First-principles data

Calculations on the etch step Br2(g) → Br (on 1 N and 1 Si) + Br (on 1 Si) (Br2 breaking its Br-Br bond) on uncovered (0001) surface of beta-phase Si3N4 (computational cell spanning 1.50 nm² in the surface plane) with HSE06-D3(BJ)//r2SCAN+rVV10 (remark: the surface is metastable, as it has a lower form) yield a calculated electronic gap of the starting thin slab model, counting surface states of 3.77 eV, an energy of the highest occupied state of the initial slab, referenced to vacuum of -6.76 eV, a vacuum-aligned LUMO level of the starting slab of -2.99 eV, a calculated gap between the highest occupied and lowest unoccupied levels of the thin slab at the TS, including surface states of 1.16 eV and a calculated electronic band gap of the product-adsorbed thin slab, with surface states included of 1.63 eV.
Calculations on the etch step (*O)SiF3 + H2O(g) → *OH + SiF3(OH)(g) (H2O breaking the last Si-O back bond; once the site has reacted with 3 HF) on α-quartz SiO2(0001) with a bare, siloxane-reconstructed surface (computational cell spanning 1.44 nm² in the surface plane) with HSE06-D3(BJ)//r2SCAN+rVV10 (remark: one edge is a state of the slab's back) yield a calculated electronic gap of the starting thin slab model, counting surface states of 7.43 eV, an energy of the highest occupied state of the initial slab, referenced to vacuum of -9.52 eV, a vacuum-aligned LUMO level of the starting slab of -2.09 eV, a calculated gap between the highest occupied and lowest unoccupied levels of the thin slab at the TS, including surface states of 7.30 eV, a calculated electronic band gap of the thin slab model at the end of the step, including surface states, with any evolved gas removed of 7.26 eV and a highest occupied energy level of the slab relative to vacuum after the reaction step and removal of any gaseous product of -9.16 eV.
Calculations on the etch step *AlF + HF(g) → *AlF-F + H (on 1 N) (HF splitting its H-F bond) on AlN(0001) bearing 0.75 F per topmost Al (at a site with one Al that starts bonded to F at 1.67, N at 1.91, N at 1.93 and N at 1.93 Å, 1.00 nm² cell) with HSE06-D3(BJ)//r2SCAN+rVV10 (remark: one edge is a state of the slab's back; the polar slab has an unscreened field) yield a calculated electronic gap of the starting thin slab model, counting surface states of 3.95 eV, an energy of the highest occupied state of the initial slab, referenced to vacuum of -9.03 eV, a vacuum-aligned LUMO level of the starting slab of -5.08 eV and a calculated electronic band gap of the product-adsorbed thin slab, with surface states included of 3.95 eV.
Calculations on the etch step (*Ge)(*GeH)2Ge(CH3) + HCl(g) → (*Ge)(*GeH)GeCl(CH3) + *GeH2 (HCl breaking the Ge-Ge chain bond) on hydrogen-terminated germanium (110) with one Ge-H bond per top-layer atom (computational cell spanning 1.36 nm² in the surface plane) with HSE06-D3(BJ)//r2SCAN+rVV10 (remark: its k-points omit Γ, so the gap may be too wide) yield a calculated electronic gap of the starting thin slab model, counting surface states of 2.47 eV, an energy of the highest occupied state of the initial slab, referenced to vacuum of -5.03 eV, a vacuum-aligned LUMO level of the starting slab of -2.56 eV, a calculated gap between the highest occupied and lowest unoccupied levels of the thin slab at the TS, including surface states of 2.12 eV and a calculated electronic band gap of the product-adsorbed thin slab, with surface states included of 1.84 eV.